DFT results

Within SOGGA, Hf$_{2}$TiTe$_{6}$ (C2/m, #12) (ε$_{biax}$ = +1% in the (100) plane) is found to have a DOS near E$_{F}$ (about ±0.2 eV) of 0.351 states/eV per atom.

Ba$_{2}$MgZnN (P4/mmm, #123) was studied in DFT (r2SCAN), where its DOS near E$_{F}$ (about ±0.2 eV) equals 0.648 states/eV per atom, its Voigt–Reuss–Hill shear modulus equals 22.74 GPa, its modulus of elasticity (Hill average) equals 56.94 GPa, its c$_{11}$ equals 69.88 GPa, its c$_{12}$ equals 16.70 GPa and its c$_{13}$ equals 20.05 GPa.

Within BEEF-vdW, MnNbO$_{3}$ (R$\bar{3}$c, #167) (treated as non-magnetic) is found to have a DOS near E$_{F}$ (about ±0.2 eV) of 1.704 states/eV per atom.

Nb$_{3}$Ru$_{2}$Mo$_{3}$ (Immm, #71) was studied in hybrid DFT (HSE06), where its DOS near E$_{F}$ (about ±0.2 eV) equals 0.779 states/eV per atom.

Within DFT (PBEsol), Ti$_{3}$MoCo$_{2}$Si$_{3}$ (Amm2, #38) (ε$_{biax}$ = -1% in the (001) plane) is found to have a DOS near E$_{F}$ (about ±0.2 eV) of 0.550 states/eV per atom, an E$_{strain}$ of 2.980 meV atom⁻¹ and a direction-averaged in-plane stress σ$_{ip}$ (positive for tension) of -3.722 GPa.

Within AM05, Pd$_{2}$PtAuZn (Cmcm, #63) is found to have a DOS near E$_{F}$ (about ±0.2 eV) of 0.650 states/eV per atom.

Within r2SCAN+SOC, Sr2NiCuP2 (P-6m2) is found to have a DOS near E$_{F}$ (about ±0.2 eV) of 0.363 states/eV per atom.

Within WC, Pd$_{3}$InSn$_{2}$ (P6/mmm, #191) is found to have a DOS near E$_{F}$ (about ±0.2 eV) of 0.277 states/eV per atom.

Within DFT (PBEsol), ScAg$_{5}$As (P4/mmm, #123) (ε$_{biax}$ = +1% in the (001) plane) is found to have a DOS near E$_{F}$ (about ±0.2 eV) of 0.512 states/eV per atom, an E$_{strain}$ of 0.690 meV atom⁻¹ and a direction-averaged in-plane stress σ$_{ip}$ (positive for tension) of 0.687 GPa.

Sr$_{2}$RuFeO$_{6}$ (C2/m, #12) was studied in DFT (PBEsol), where its DOS near E$_{F}$ (about ±0.2 eV) equals 0.482 states/eV per atom, its near-E$_{F}$ spin polarization equals 27.46 % and its largest local spin magnetic moment μ$_{spin}$ equals 2.792 μB.

Within r2SCAN+D4, Ag2S3 (R-3m) (at 7.5 GPa) is found to have a DOS near E$_{F}$ (about ±0.2 eV) of 0.391 states/eV per atom.

Within r2SCAN+rVV10, Sr2ZrRuO6 (Fm-3m) is found to have a DOS near E$_{F}$ (about ±0.2 eV) of 0.246 states/eV per atom, a near-E$_{F}$ spin polarization of -100 % and a largest local spin magnetic moment μ$_{spin}$ of 1.461 μB.

Within DFT (r2SCAN), Ni$_{3}$Au$_{3}$Sn$_{2}$ (Pm, #6) (ε$_{biax}$ = +1.6% in the (001) plane) (remark: doubtful: the cells may differ in a second way, such as a distortion that only some of them made, so their differences needn't come from the stated change) is found to have a DOS near E$_{F}$ (about ±0.2 eV) of 0.499 states/eV per atom, an E$_{strain}$ of 0.142 meV atom⁻¹ and a direction-averaged in-plane stress σ$_{ip}$ (positive for tension) of -0.399 GPa.

AgCu7 (P2/m) was studied in BEEF-vdW, where its DOS near E$_{F}$ (about ±0.2 eV) equals 0.268 states/eV per atom.

Within DFT (r2SCAN), Mn$_{2}$InN (P6$_{3}$/mmc, #194) (remark: not the ground state) is found to have a DOS near E$_{F}$ (about ±0.2 eV) of 0.620 states/eV per atom, a near-E$_{F}$ spin polarization of -6.49 % and a largest local spin magnetic moment μ$_{spin}$ of 2.421 μB.

PuRh3 (Pm-3m) was studied in HSE12s (remark: doubtful), where its DOS near E$_{F}$ (about ±0.2 eV) equals 1.762 states/eV per atom.

ZnZrPd$_{2}$ (P6$_{3}$/mmc, #194) was studied in hybrid DFT (HSE06), where its DOS near E$_{F}$ (about ±0.2 eV) equals 0.481 states/eV per atom.

Ga$_{2}$B$_{2}$N$_{3}$Sb (P3m1, #156) (lattice fixed to that of Ga$_{2}$B$_{2}$N$_{3}$As) was studied in rev-vdW-DF2, where its DOS near E$_{F}$ (about ±0.2 eV) equals 0.180 states/eV per atom.

Within r2SCAN+rVV10, 1T-VTe2 (P-3m1) (-3% biaxial strain in the (0001) plane) is found to have a DOS near E$_{F}$ (about ±0.2 eV) of 0.606 states/eV per atom, a ⟨v$_{F}$⟩ of 2.332 10⁵ m/s, a near-E$_{F}$ spin polarization of 73.82 % and a largest local spin magnetic moment μ$_{spin}$ of 1.580 μB.

TaRh$_{5}$ (Cmmm, #65) was studied in SCAN+rVV10, where its DOS near E$_{F}$ (about ±0.2 eV) equals 0.707 states/eV per atom.

Within optB88-vdW, ordered CuVSe$_{1.5}$S$_{1.5}$ (Pm, #6) (+0.75% [001] uniaxial strain) is found to have a DOS near E$_{F}$ (about ±0.2 eV) of 0.592 states/eV per atom.

Within DFT (PBEsol), CoNiAuAgSn4 (Cm) is found to have a DOS near E$_{F}$ (about ±0.2 eV) of 0.549 states/eV per atom.

Au$_{4}$In (Imma, #74) was studied in r2SCAN+rVV10, where its DOS near E$_{F}$ (about ±0.2 eV) equals 0.290 states/eV per atom.

Within DFT (PBEsol), Mg3ScTe4 (Cmmm) is found to have a DOS near E$_{F}$ (about ±0.2 eV) of 0.523 states/eV per atom.